DFT results

At the r2SCAN+rVV10 level, a Sb atom occupying a Ge lattice site in Ge2As2Te5 [P-3m1] (on 1 of 8 sublattice sites) shows a unit-cell parameter a of 4.122 Å, a cell parameter along the c axis of 16.93 Å, a ⟨dNN⟩ (dopant site, 6-fold coordination) of 3.025 Å and a relative variation of the volume per atom of 0.710 %. At the r²SCAN level, a Pd4Te(0 0 1) slab [P-421c] (8.6 Å thick) shows an electronic DOS in a window of about ±0.2 eV centered on the Fermi energy of 0.757 states/eV per atom. At the r²SCAN level, a Co2Cu5(11-20) slab [R-3m] (5.0 Å thick) shows a work function Φ of 4.44 eV. According to PBEsol, Pt substituting for Cu in wurtzite-stannite Cu2ZnGeS4 [Pmn21] (1 in 8) has a substitution energy E_sub of 1.58 eV. According to r²SCAN, a Si atom occupying a C lattice site (next to 1 Al and 3 W) in WAlC2 [P3m1] (on 1 of 18 sublattice sites) has a unit-cell parameter a of 3.340 Å, a cell parameter along the c axis of 5.404 Å, a ⟨dNN⟩ (dopant site, 4-fold coordination) of 2.437 Å and a relative variation of the volume per atom of 3.480 %. According to SCAN+rVV10, an AlB2(10-11) slab [P6/mmm] (6.1 Å thick) has an electronic DOS in a window of about ±0.2 eV centered on the Fermi energy of 0.274 states/eV per atom. At the PBEsol level, Pt2Pd12CdAg [I4/mmm] shows a theoretical VBM–CBM gap of 0.00 eV. According to r²SCAN, the (100) surface of Sc2Mn2CSi2 [I4/mmm] (3.8 Å film) has a theoretical VBM–CBM gap of 0.00 eV. According to PBEsol, VMo [Pmmn] has a formation energy from the elements of -0.10 eV/atom. According to PBEsol+DMFT, the (101) surface of Ru4FeIr4 [I4/mmm] (6.8 Å film) has a theoretical VBM–CBM gap of 0.00 eV. At the r²SCAN level, NaSr2LaS4 [P2/m] shows a unit-cell parameter a of 7.230 Å, a cell parameter along the b axis of 4.249 Å and a cell parameter along the c axis of 7.273 Å. According to PBEsol, a BaMnFeAs2(1 0 0) slab [I-4m2] (7.9 Å thick) (remark: doubtful) has a specific surface energy of 1.08 J/m^2. At the HSE06 level, a Ca atom occupying a Rb lattice site (site 2 of 2) in ordered Rb0.8K0.2H [R-3m] (on 1 of 12 sublattice sites) shows a substitution energy E_sub of 0.37 eV. At the r2SCAN+D3(BJ)+SOC level, a two-dimensional structure of RaGa2Br6 [R3] (1 monolayer) shows an orientationally averaged effective hole mass (harmonic average) of 8.468 mₑ. At the r²SCAN level, a PtPd4Cu4(0 0 1) slab [I4/mmm] (3.7 Å thick) shows a work function Φ of 4.94 eV. According to PBEsol, a PtBiSb(0 0 1) slab [P213] (13.2 Å thick) has an electronic DOS in a window of about ±0.2 eV centered on the Fermi energy of 0.326 states/eV per atom.